DFT results

At the PBEsol level, Ag substituting for Pd in Pd2Sn4Sb [R-3m] (1 in 8) shows a substitution energy E_sub of 1.21 eV.
At the TM level, a neutral O interstitial in PBr5 [Pbcm] (48-atom cell) shows a calculated widest gap in the density of states around E_F of 1.355 eV and a calculated energy of the lowest unoccupied state relative to the highest occupied state of 1.355 eV.
At the LDA level, the (100) surface of ordered Mg0.5Cd0.5S [Pna21, orthorhombic] (d_slab = 3.5 Å) (remark: doubtful: it includes the strain energy of another functional's geometry) shows a surface energy per unit area of 0.46 J/m2.
According to r²SCAN+D3(BJ)-ATM, P on the As site in Al2In3AsSb4 [I-4m2, tetragonal] (site fraction 1/5) has a calculated widest gap in the density of states around E_F of 0.441 eV and a calculated energy of the lowest unoccupied state relative to the highest occupied state of 0.441 eV.